DFT results

gallium zinc oxide (amorphous, 2 Ga per 1 Zn), O atom (neighbours Ga at 1.85 Å (which has 5 O), Ga at 1.86 Å (5 O), Zn at 1.87 Å (4 O)), sample 2, generated by quenching, no defect introduced | LAK ΔSCF on r²SCAN geometries (remark: not checked against measurements; a learned potential made the glass) | O 1s core-level binding energy shift relative to the O average in the defect-free film: -0.35 eV
reduced-density amorphous InGaZnO₄ (ρ = 5.24 g cm⁻³), O atom (neighbours Ga at 1.82 Å (which has 4 O), Zn at 1.92 Å (4 O), Zn at 1.98 Å (3 O); 2.96 Å from the defect) at interstitial H (charge -1; as H on metal; nearest metals Zn at 1.6 Å, Zn at 1.7 Å, Ga at 2.7 Å, Zn at 3.1 Å and In at 3.1 Å) | HSE06 ΔSCF on r²SCAN geometries (remark: not checked against measurements; a learned potential made the glass; usually not the lowest form at this charge; without the cell's charged background, about 0.2 eV higher per unit of positive charge) | O 1s core-level binding energy shift relative to the O average in the defect-free film: -0.30 eV
HfO₂ on InGaZnO₄ (both amorphous), O atom (bonded to 3 In at 2.08 to 2.29 Å; 2.6 Å from the defect's centre; 4.2 Å into the amorphous InGaZnO4 from the interface) at an O vacancy (charge 0; 5.2 Å into the amorphous InGaZnO4 from the interface) in a stack | PBEsol ΔSCF on HSE06 geometries (remark: atoms' shifts narrowly missed their lab check; one small model of the interface) | O 1s chemical shift relative to the same atom in the absence of the defect: -0.11 eV | O 1s chemical shift due to initial-state effects, relative to the same atom in the defect-free system: 0.07 eV | O 1s chemical shift due to final-state effects, relative to the same atom in the defect-free system: -0.18 eV
Hf₀.₅Zr₀.₅O₂/SiO₂ gate stack on Si(001), O atom (bonded to 2 Si at 1.60 to 1.64 Å with an angle of 140°; 3.5 Å from the defect's centre; 0.8 Å into the amorphous SiO2 from the Si/SiO2 interface at the channel's lower face) at a Si dangling bond (backed by three Si) (charge 0; spin moment 1 μB; 0.7 Å into the Si from the Si/SiO2 interface at the channel's lower face) in a stack | r²SCAN ΔSCF on HSE06 geometries (remark: atoms' shifts narrowly missed their lab check; one small model of the interface; the mean of any spin-split line) | O 1s binding energy shift with respect to the average peak position within the amorphous SiO₂ on top of the channel without the defect: -0.80 eV
amorphous multicomponent oxide with In, Ga and Zn cations in a mole ratio of 2:1:2, O atom (neighbours Zn at 2.05 Å (which has 4 O), Zn at 2.06 Å (4 O), In at 2.13 Å (5 O), In at 2.38 Å (5 O); 2.29 Å from the defect) at an O vacancy holding one H (charge +1; as H on metal; the missing O was bonded to 3 In and 1 Ga; nearest metals Ga at 1.8 Å, In at 2.4 Å, In at 2.5 Å, In at 2.5 Å and Ga at 3.6 Å) | HSE06 ΔSCF on r²SCAN geometries (remark: not checked against measurements; a learned potential made the glass; without the cell's charged background, about 0.2 eV higher per unit of positive charge) | O 1s core-level binding energy shift relative to the O average in the defect-free film: 0.02 eV
α-cristobalite SiO₂(101) surface with 2.4 OSi(CH3)3 and 2.4 OH groups per nm², O atom (in a molecule with no bond to the surface; bonded to H and C; donating an H bond to O) of intact adsorbed HCOOH, surface coverage 0.61 nm⁻² | r²SCAN ΔSCF on r²SCAN+rVV10 geometries (remark: not checked against measurements; one of several forms of this termination; at best metastable, as a reacted form is lower) | ΔBE(O 1s) vs. O bonded to H and C in HCOOH(g): -1.87 eV | initial-state part of the O 1s shift (relative to O bonded to H and C in gaseous HCOOH): -0.51 eV | final-state (screening) part of the O 1s shift (relative to O bonded to H and C in gaseous HCOOH): -1.36 eV
α-Al₂O₃, Mg_Al, charge -1, atom: O with 3 Al at 1.81 to 1.92 Å and 1 Mg at 1.95 Å, 1.9 Å from the defect | r²SCAN ΔSCF (remark: such values missed their lab check) | O 1s core-level shift (CLS) referenced to the ideal bulk crystal: -0.87 eV | initial-state O 1s binding-energy shift with respect to the pristine crystal: -0.99 eV | final-state contribution to the O 1s core-level shift relative to the perfect crystal: 0.12 eV
amorphous multicomponent oxide with In, Ga and Zn cations in a mole ratio of 3:1:2, O atom (neighbours Ga at 2.02 Å (which has 6 O), In at 2.17 Å (6 O), In at 2.19 Å (6 O), In at 2.22 Å (6 O)), sample 3, generated by quenching, no defect introduced | r²SCAN ΔSCF (remark: not checked against measurements; a learned potential made the glass) | O 1s core-level binding energy shift relative to the O average in the defect-free film: -0.40 eV
HfO₂ on SiO₂ (both amorphous), O atom (bonded to 3 Hf at 2.02 to 2.11 Å; 2.3 Å from the defect's centre; 1.2 Å into the amorphous HfO2 from the interface) at interstitial H (charge -1; 3.0 Å into the amorphous HfO2 from the interface) in a stack | HSE06 ΔSCF (remark: atoms' shifts narrowly missed their lab check; one small model of the interface) | O 1s core-level shift with respect to the mean binding energy in the interior of a-HfO₂ without the defect: -0.01 eV
amorphous multicomponent oxide with In, Ga and Zn cations in a mole ratio of 5:1:3, O atom (neighbours Ga at 1.87 Å (which has 3 O), In at 2.14 Å (6 O), In at 2.32 Å (5 O); 3.74 Å from the defect) at an O vacancy holding one H (charge -1; as H on metal; the missing O was bonded to 1 Ga and 2 Zn; nearest metals Zn at 2.0 Å, Zn at 2.0 Å, Ga at 2.1 Å, In at 2.6 Å and Ga at 3.3 Å) | LAK ΔSCF on r²SCAN geometries (remark: not checked against measurements; a learned potential made the glass; metals trap two of the electrons, and in HSE06 such forms are almost never as stable as charge +1; without the cell's charged background, about 0.2 eV higher per unit of positive charge) | O 1s core-level binding energy shift relative to the O average in the defect-free film: -0.45 eV
monoclinic HfO2(010) between W(110) electrodes, O atom (bonded to 3 Hf at 2.03 to 2.15 Å; 4.4 Å into the monoclinic HfO2(010) from the electrode's outer plane) in a stack | r²SCAN ΔSCF (remark: atoms' shifts narrowly missed their lab check; one small model of the interface; the shift's zero is unsure by a few tenths of an eV) | O 1s CLS vs. mean BE in m-HfO₂(010) at 3–5.5 Å from the metal: 0.01 eV
gallium zinc oxide (amorphous, 5 Ga per 1 Zn), O atom (neighbours Ga at 1.88 Å (which has 5 O), Ga at 1.88 Å (4 O), Ga at 1.97 Å (5 O)), sample 1, generated by quenching, no defect introduced | r²SCAN ΔSCF (remark: not checked against measurements; a learned potential made the glass) | O 1s core-level binding energy shift relative to the O average in the defect-free film: 0.29 eV